Simulation summary

formula, space group, method, result, measured
La5Ge3, No. 193, BLYP, total magnetic moment per atom 0.00 μB/atom, -
hcp hafnium metal, No. 194, r2SCAN+rVV10, cohesive energy 6.69 eV atom⁻¹, cohesive energy 619.2 kJ/mol (enthalpy of atomisation)